DFT results

r2SCAN predicts that the Ta-N pair (Ta on Mo's site and interstitial N) in Mo (Im-3m) (108-site supercell, 1.96 Å apart, sharing 4 host neighbours, N beside 5 Mo) (remark: not checked against measurements) has an E_bind (> 0 attractive, < 0 repulsive) of -0.080 eV.

r2SCAN predicts that the interstitial-interstitial H–O complex in ruthenium monoaluminide (Pm-3m) (CsCl structure type, 108 lattice sites, pair separation 3.76 Å, no common host nearest neighbours, H with 2 Ru and 2 Al nearest neighbours, O with 2 Al and 2 Ru) (remark: not checked against measurements) has an E_bind (> 0 attractive, < 0 repulsive) of -0.071 eV.

PBEsol on rescaled r²SCAN geometries predicts that the Al_Rh + N_i defect complex in elemental rhodium (Fm-3m) (supercell size: 108 sites) (remark: not checked against measurements) has an E_bind for the most energetically favourable geometry found (positive if bound) of 0.134 eV.

RPBE on r²SCAN+rVV10 geometries predicts that single Cs atom on unsupported 1H-phase WS2 monolayer with one substitutional O at an upper-face S site (remark: the same calculation in r2SCAN+rVV10 missed its lab check) has an E_bind at the most favourable binding site, free-atom reference, positive when bound of 1.25 eV, a ΔE_TS for atom permeation, referenced to the gas-phase atom of 13.62 eV, a ΔE at the most stable site, relative to an adatom on the defect-free sheet of -0.36 eV and a saddle-point energy for permeation through the sheet, relative to an adatom on the pristine sheet of 14.51 eV.

HSE06-D3(BJ) on r²SCAN+rVV10 geometries predicts that one B atom on free-standing monolayer 1H-MoS2 with two S vacancies, one in each face and as close as they can be (remark: barely checked against measurements) has an E_ads at the preferred site (vs. isolated atom, > 0 if bound) of 5.93 eV and a ΔE vs a pristine-sheet adatom (deepest site) of -2.97 eV.

RPBE on rescaled r²SCAN geometries gives the Mn_Ru + O_i defect complex in elemental ruthenium (P63/mmc) (pair at 1.80 Å in a cell of 96 lattice sites, no bridging host atoms, 3 Ru in the first shell of O) (remark: not checked against measurements; the functionals find different magnetic states) an E_bind (> 0 attractive, < 0 repulsive) of 0.681 eV.

rev-vdW-DF2 on r²SCAN+rVV10 geometries predicts that one B atom on a suspended h-BN monolayer with a six-atom vacancy formed by removing one ring (remark: barely checked against measurements) has an E_ads at the preferred site (vs. isolated atom, > 0 if bound) of 6.70 eV and a ΔE vs a pristine-sheet adatom (deepest site) of -6.04 eV.

RPBE on rescaled r²SCAN geometries predicts that the Rh_Cu + N_i defect complex in copper (Fm-3m) (108-site supercell, pair separation 1.93 Å, 4 common host neighbors, N coordinated by 5 Cu) (remark: not checked against measurements) has an E_bind (> 0 attractive, < 0 repulsive) of 0.158 eV.

RPBE on rescaled r²SCAN geometries gives the interstitial-interstitial H–O complex in columbium (Im-3m) (supercell of 108 sites, d(H–O) = 2.16 Å, 3 host neighbors in common, CN(H–Nb) = 4, CN(O–Nb) = 6) (remark: not checked against measurements) an E_bind (> 0 attractive, < 0 repulsive) of -0.386 eV.

PBEsol on rescaled r²SCAN geometries gives the pair of off-center substitutional O atoms on Ni sites in nickel monosilicide (Pnma) (MnP type structure, 96-site supercell, 2.24 Å apart, on lattice sites 3.85 Å apart, sharing 2 host neighbours, each O beside 3 Si) (remark: not checked against measurements; may include binding to the vacancy beside O) an E_bind (> 0 attractive, < 0 repulsive) of 0.474 eV.

rev-vdW-DF2 on r²SCAN+rVV10 geometries predicts that one lead atom on an unsupported 1H-MoSe2 monolayer with two neighbouring columns of selenium removed (remark: the same calculation in r2SCAN+rVV10 missed its lab check) has an E_bind at the most favourable binding site, free-atom reference, positive when bound of 3.68 eV, a ΔE_TS for atom permeation, referenced to the gas-phase atom of -1.75 eV, a ΔE at the most stable site, relative to an adatom on the defect-free sheet of -2.61 eV and a saddle-point energy for permeation through the sheet, relative to an adatom on the pristine sheet of -0.67 eV.

HSE06+rVV10 on r²SCAN+rVV10 geometries gives one Ir atom on free-standing pristine monolayer 1T-PtS2 (remark: the same calculation in r2SCAN+rVV10 missed its lab check; at its deepest site the atom has taken the place of one Pt, which it pushed off) an E_bind at the most favourable binding site, free-atom reference, positive when bound of 4.50 eV.

HSE06+rVV10 on r²SCAN+rVV10 geometries gives isolated Cs atom on defective free-standing ML GaS (one V_S, upper face) (remark: the same calculation in r2SCAN+rVV10 missed its lab check) an E_bind at the most favourable binding site, free-atom reference, positive when bound of 2.47 eV, a ΔE_TS for atom permeation, referenced to the gas-phase atom of 2.71 eV, a ΔE at the most stable site, relative to an adatom on the defect-free sheet of -1.02 eV and a saddle-point energy for permeation through the sheet, relative to an adatom on the pristine sheet of 4.16 eV.

RPBE-D3(0) on r²SCAN+rVV10 geometries gives one Si atom on free-standing graphene with a single C vacancy whose 3 rim atoms are replaced by N (remark: barely checked against measurements) an E_ads at the preferred site (vs. isolated atom, > 0 if bound) of 6.03 eV and a ΔE vs a pristine-sheet adatom (deepest site) of -5.60 eV.

HSE06+rVV10 on r²SCAN+rVV10 geometries predicts that one Ga atom on suspended single-layer 1H-WSe2 with a pair of neighbouring V_Se in the upper face (remark: the same calculation in r2SCAN+rVV10 missed its lab check) has an E_bind at the most favourable binding site, free-atom reference, positive when bound of 2.70 eV, a ΔE_TS for atom permeation, referenced to the gas-phase atom of 1.01 eV, a ΔE at the most stable site, relative to an adatom on the defect-free sheet of -1.77 eV and a saddle-point energy for permeation through the sheet, relative to an adatom on the pristine sheet of 1.94 eV.

rev-vdW-DF2 on r²SCAN+rVV10 geometries predicts that Y adatom on free-standing 1H-MoSe2 monolayer with a MoSe_6 vacancy, one Mo removed with all six nearest Se (remark: the same calculation in r2SCAN+rVV10 missed its lab check; the empty opening is metastable) has an E_bind at the most favourable binding site, free-atom reference, positive when bound of 7.85 eV, a ΔE_TS for atom permeation, referenced to the gas-phase atom of -7.52 eV, a ΔE at the most stable site, relative to an adatom on the defect-free sheet of -5.81 eV and a saddle-point energy for permeation through the sheet, relative to an adatom on the pristine sheet of -5.47 eV.

RPBE on rescaled r²SCAN geometries predicts that the interstitial-interstitial H–O complex in aluminium (Fm-3m) (108-site supercell, H–O distance 3.43 Å, no shared host neighbors, H coordinated by 4 Al and O by 4 Al) (remark: not checked against measurements) has an E_bind (> 0 attractive, < 0 repulsive) of 0.019 eV.

PBEsol on rescaled r²SCAN geometries predicts that the O-S pair (O off-centre on a vacant Ir site and S off-centre on a vacant Ir site) in Ir (Fm-3m) (108-site supercell, 2.82 Å apart, on lattice sites 2.72 Å apart, sharing no host neighbours, O beside 3 Ir, S beside 4 Ir) (remark: the same calculation in r2SCAN missed its lab check on indium's pairs in Cu and Ag; may include binding to the vacancies beside the guests) has an E_bind (> 0 attractive, < 0 repulsive) of 0.855 eV.

r²SCAN+rVV10 gives isolated Ca atom on defective free-standing ML GaS (one V_S, upper face) (remark: this method missed its lab check; a lower state that displaces an atom of the sheet isn't counted) an E_bind at the most favourable binding site, free-atom reference, positive when bound of 3.01 eV, an energy at the most stable site relative to bulk Ca of -0.77 eV and a ΔE at the most stable site, relative to an adatom on the defect-free sheet of -1.20 eV.

r²SCAN+rVV10 predicts that one Sc atom on suspended single-layer 1H-WS2 with a pair of neighbouring V_S in the upper face (remark: this method missed its lab check) has an E_bind at the most favourable binding site, free-atom reference, positive when bound of 5.05 eV, a ΔE_TS for atom permeation, referenced to the gas-phase atom of 0.20 eV, an energy at the most stable site relative to bulk Sc of -0.85 eV, a relative energy of the pass-through transition state (zero: Sc atom in its bulk) of 4.40 eV, a ΔE at the most stable site, relative to an adatom on the defect-free sheet of -3.18 eV and a saddle-point energy for permeation through the sheet, relative to an adatom on the pristine sheet of 2.07 eV.

r²SCAN+rVV10 gives one Zr atom on free-standing monolayer 1H-MoSe2 with one Mo vacancy (remark: this method missed its lab check) an E_bind at the most favourable binding site, free-atom reference, positive when bound of 12.83 eV, a ΔE_TS for atom permeation, referenced to the gas-phase atom of -6.38 eV, an energy at the most stable site relative to bulk Zr of -6.87 eV, a relative energy of the pass-through transition state (zero: Zr atom in its bulk) of -0.43 eV, a ΔE at the most stable site, relative to an adatom on the defect-free sheet of -10.45 eV and a saddle-point energy for permeation through the sheet, relative to an adatom on the pristine sheet of -4.01 eV.

r²SCAN+rVV10 gives one oxygen atom on free-standing monolayer hexagonal BN with a 21.8° tilt boundary made of pentagons and heptagons, with B–B bonds (two-sided asymmetry of the relaxed defect, with one side defined as upper) (remark: barely checked against measurements) an E_ads at the preferred site (vs. isolated atom, > 0 if bound) of 7.01 eV, an adsorption energy vs ½ O2 at the lowest-energy site of -4.20 eV and a ΔE vs a pristine-sheet adatom (deepest site) of -5.46 eV.

RPBE-D3(0) on r²SCAN+rVV10 geometries predicts that one O atom on free-standing graphene with a six-atom hole (one ring) whose 6 rim atoms are replaced by O (remark: barely checked against measurements) has an E_ads at the preferred site (vs. isolated atom, > 0 if bound) of 3.23 eV, an adsorption energy vs ½ O2 at the lowest-energy site of -0.35 eV and a ΔE vs a pristine-sheet adatom (deepest site) of -1.41 eV.

HSE06-D3(BJ) on r²SCAN+rVV10 geometries gives one H atom on free-standing monolayer h-BN with a four-atom hole (one N and its three neighbours) whose 6 rim atoms each carry one H (remark: barely checked against measurements) an E_ads at the preferred site (vs. isolated atom, > 0 if bound) of 0.03 eV, an adsorption energy vs ½ H2 at the lowest-energy site of 2.23 eV and a ΔE vs a pristine-sheet adatom (deepest site) of 0.00 eV.